Computed values

ScRh3 [Pm-3m, #221] by revTPSS => magnetization M 0.00 μB per atom
tetragonal Fe2B by optB86b-vdW => magnetization M 1.18 μB per atom; vs lab value: saturation moment per atom = 1.28 μB (Al2Cu type, bulk magnetic measurements)